Simulation summary

At the r2SCAN level, GaAl3BAs5 (space group Imm2, No. 44) shows a hole conductivity effective mass (directional harmonic mean) of 0.234 m_0. According to r2SCAN, the (11-20) surface plane of CdHgS2 (space group R3m, No. 160) (4.1 Å film) has a surface formation energy of 0.3 J/m2. According to HSE06, MgGaAlS3Te (space group P1) has a volume of 25 Å³ per atom. According to PBEsol, Co substituting for Pt in Mg2LaPt2 (space group I4/mmm) (1 in 10) has a ΔE_sub of 2.4 eV.